formula, symmetry, system, functional, remark, result
CaIr2SiGe, P4/nmm, -, HSE, -, density of states within about 0.4 eV of the Fermi level 0.343 states/eV per atom
chromium tungsten nitride CrWN₂, Cm, "vanadium replacing Cr, substituted fraction x = 1/8", r²SCAN, doubtful: it includes the strain energy of another functional's geometry, substitution energy -0.75 eV
GePRu₂Y, I4mm, "Cu replacing Ru (Cu(Ru)), substituted fraction x = 1/10", r²SCAN+rVV10, -, density of states within about 0.4 eV of the Fermi level 0.409 states/eV per atom
Au4ZnGe, Fddd, "(010) surface, 8.9 Å film", r²SCAN, doubtful: it includes the strain energy of another functional's geometry, surface energy 0.81 J/m²
CHf₂NZr₂(100) surface, Cmmm, film thickness 3.8 Å, r²SCAN+SOC, doubtful: it includes the strain energy of another functional's geometry, surface energy 2.25 J/m²
AgF₂H₄Sb, I4/mmm, -, r²SCAN, -, density 3.825 g/cm³; mean distance to the nearest neighbour 1.866 Å; lattice constant a 5.156 Å; lattice constant c 8.872 Å; mean distance from F to its nearest neighbour 1.999 Å; mean distance from H to its nearest neighbour 1.820 Å
intermetallic Au₆CuAl₂(010) surface, Fmmm, film thickness 11.2 Å, r²SCAN, -, work function 4.59 eV
gallium telluride Ga₂Te₅, I4/m, "(101) surface, film thickness 15.4 Å", r²SCAN, -, electron affinity 4.33 eV
intermetallic CaCu₄Zn₄(101) surface, I4/m, film thickness 11.4 Å, HSE, -, calculated band gap 0.00 eV
iron cobalt germanide FeCo₆Ge, P6̄m2, "Ni replacing Co (Ni(Co)) (site 1 of 2), substituted fraction x = 1/18", r²SCAN, "doubtful: the cells may differ in a second way, such as a distortion that only some of them made, so their differences needn't come from the stated change", substitution energy -0.30 eV
sodium gallium iodide Na₃GaI₄, I4/mmm, "neutral Na antisite on the Ga site (Na(Ga)), 32-site supercell, all Δμ = 0 relative to the elemental phases", HSE, doubtful: it includes the strain energy of another functional's geometry, formation energy -2.10 eV
Hg₄Mg₂Se₃Te₃, P1, "neutral Mg monovacancy (V(Mg)) (next to 3 Se and 1 Te), 36 atoms per supercell", HSE, -, calculated widest gap near the Fermi level 0.566 eV; calculated gap between filled and empty levels 0.000 eV
intermetallic VAu₃(100) surface, P4/nmm, film thickness 9.3 Å, HSE, -, density of states within about 0.2 eV of the Fermi level 0.338 states/eV per atom
Ta5W4Zn, -, "(101) film, about 13 Å thick ({510} on the underlying cubic axes), with V for the outermost Ta", HISS, doubtful, work function 3.81 eV
As₈Se₃, R3̄m, "Cl replacing Se (Cl(Se)) (6-fold site), substituted fraction x = 1/12", r²SCAN+D3(BJ), -, substitution energy 0.11 eV
beryllium zinc sulfide BeZnS₂, Cm, "(010) surface, film thickness 5.4 Å", HSE, -, calculated smallest direct gap 3.521 eV